First-principles data

formula & case & functional & remark & initial-state In 1s core-level binding energy shift relative to the In average in the defect-free film [eV] & initial-state contribution to the In 1s binding energy shift, referenced to the same atom with no defect present [eV] \\
\hline
In-Ga-Zn oxide (amorphous, 3:1:1 metal atomic ratio) & In atom (bonded to 5 O; 3.40 Å from the defect) at an O vacancy holding one H (charge +1; as H on metal; the missing O was bonded to 2 In and 2 Zn; nearest metals Zn at 2.0 Å, In at 2.1 Å, In at 2.4 Å, Zn at 2.6 Å and Zn at 3.1 Å) & DFT (r2SCAN) & not checked against measurements; a learned potential made the glass; without the cell's charged background, about 0.2 eV higher per unit of positive charge; with the core hole its sign may differ & 0.00 & 0.03 \\
InGaZnO₄ in the amorphous state & In atom (bonded to 6 O; to 5 O without the defect; 2.78 Å from the defect) at interstitial H (charge -1; as a hydroxyl; nearest metals Zn at 2.2 Å, Zn at 2.4 Å, In at 2.8 Å, Ga at 2.9 Å and Zn at 3.1 Å) & DFT (r2SCAN) & not checked against measurements; a learned potential made the glass; metals trap two of the electrons, and in HSE06 such forms are almost never as stable as charge +1; includes a lasting rearrangement of the glass; without the cell's charged background, about 0.2 eV higher per unit of positive charge; with the core hole its sign may differ & -0.20 & 0.07 \\
In-Ga-Zn oxide (amorphous, 2:1:2 metal atomic ratio) & In atom (bonded to 6 O; 2.77 Å from the defect) at interstitial H (charge +1; as a hydroxyl; nearest metals In at 2.6 Å, Zn at 2.7 Å, In at 2.7 Å, In at 2.7 Å and In at 2.8 Å) & DFT (r2SCAN) & not checked against measurements; a learned potential made the glass; without the cell's charged background, about 0.2 eV higher per unit of positive charge; with the core hole its sign may differ & -0.14 & 0.02 \\
amorphous indium zinc oxide with an atomic In:Zn ratio of 5:1 & In atom (bonded to 4 O; 2.54 Å from the defect) at interstitial H (charge -1; as a hydroxyl; nearest metals Zn at 2.1 Å, In at 2.5 Å, In at 2.5 Å, In at 2.6 Å and In at 3.2 Å) & DFT (r2SCAN) & not checked against measurements; a learned potential made the glass; it may ionize in a larger cell; metals trap two of the electrons, and in HSE06 such forms are almost never as stable as charge +1; without the cell's charged background, about 0.2 eV higher per unit of positive charge; with the core hole its sign may differ & 0.24 & 0.09 \\
In-Ga-Zn oxide (amorphous, 4:1:1 metal atomic ratio) & In atom (with a share of the trapped electrons; neighbours O at 2.04, 2.14, 2.17 and 2.21 Å; nearest metal In at 3.14 Å; 1.96 Å from the defect) at an O vacancy (charge 0; the missing O was bonded to 4 In; nearest metals In at 1.6 Å, In at 2.0 Å, In at 2.2 Å, In at 2.6 Å and Ga at 3.7 Å) & DFT (r2SCAN) & not checked against measurements; a learned potential made the glass; it may ionize in a larger cell; with the core hole its sign may differ & 0.30 & 0.59 \\
In₂O₃ in the amorphous state & In atom (bonded to 4 O and 2 H; to 6 O without the defect; 1.84 Å from the defect) at an O vacancy holding two H (charge 0; as two H on metals; the missing O was bonded to 4 In; nearest metals In at 1.8 Å, In at 2.4 Å, In at 2.5 Å, In at 3.1 Å and In at 3.7 Å) & DFT (r2SCAN) & not checked against measurements; a learned potential made the glass; with the core hole its sign may differ & 0.54 & 0.22 \\
amorphous In-Ga-Zn oxide (In:Ga:Zn = 2:1:1) & In atom (bonded to 6 O; 3.92 Å from the defect) at an O vacancy (charge 0; the missing O was bonded to 2 In, 1 Ga and 1 Zn; nearest metals Zn at 1.4 Å, In at 2.3 Å, In at 2.4 Å, Ga at 2.4 Å and Zn at 3.5 Å) & DFT (r2SCAN) & not checked against measurements; a learned potential made the glass; it may ionize in a larger cell; with the core hole its sign may differ & -0.47 & 0.03 \\
In-Ga-Zn oxide (amorphous, 10:1:1 metal atomic ratio) & In atom (bonded to 5 O; 3.15 Å from the defect) at interstitial H (charge +1; as a hydroxyl; nearest metals In at 2.5 Å, In at 2.6 Å, In at 2.8 Å, In at 2.9 Å and In at 2.9 Å) & DFT (r2SCAN) & not checked against measurements; a learned potential made the glass; the structure isn't a minimum in HSE06; includes a lasting rearrangement of the glass; without the cell's charged background, about 0.2 eV higher per unit of positive charge; with the core hole its sign may differ & -0.14 & -0.06 \\
amorphous indium zinc oxide with an atomic In:Zn ratio of 1:1 & In atom (bonded to 5 O; 3.70 Å from the defect) at interstitial H (charge -1; as H on metal; nearest metals Zn at 1.7 Å, Zn at 1.8 Å, In at 2.8 Å, Zn at 2.9 Å and Zn at 3.1 Å) & DFT (r2SCAN) & not checked against measurements; a learned potential made the glass; usually not the lowest form at this charge; without the cell's charged background, about 0.2 eV higher per unit of positive charge; with the core hole its sign may differ & -0.12 & -0.10 \\
amorphous indium gallium oxide with an atomic In:Ga ratio of 1:1 & In atom (bonded to 5 O; 3.77 Å from the defect) at an O vacancy holding one H (charge +1; as H on metal; the missing O was bonded to 4 In; nearest metals In at 2.2 Å, In at 2.3 Å, In at 2.4 Å, In at 2.5 Å and In at 3.7 Å) & DFT (r2SCAN) & not checked against measurements; a learned potential made the glass; without the cell's charged background, about 0.2 eV higher per unit of positive charge; with the core hole its sign may differ & 0.36 & 0.12 \\
In-Ga-Zn oxide (amorphous, 5:1:3 metal atomic ratio) & In atom (bonded to 6 O; 2.51 Å from the defect) at interstitial H (charge +1; as a hydroxyl; nearest metals In at 2.3 Å, In at 2.5 Å, In at 2.6 Å, Ga at 2.6 Å and In at 3.2 Å) & DFT (r2SCAN) & not checked against measurements; a learned potential made the glass; without the cell's charged background, about 0.2 eV higher per unit of positive charge; with the core hole its sign may differ & 0.48 & 0.43 \\
amorphous indium gallium oxide with an atomic In:Ga ratio of 2:1 & In atom (bonded to 5 O; to 6 O without the defect; 2.65 Å from the defect) at an O vacancy (charge +2; the missing O was bonded to 3 In and 1 Ga; nearest metals Ga at 2.1 Å, In at 2.4 Å, In at 2.6 Å, Ga at 3.2 Å and In at 3.3 Å) & DFT (r2SCAN) & not checked against measurements; a learned potential made the glass; without the cell's charged background, about 0.2 eV higher per unit of positive charge; with the core hole its sign may differ & 0.31 & 0.30 \\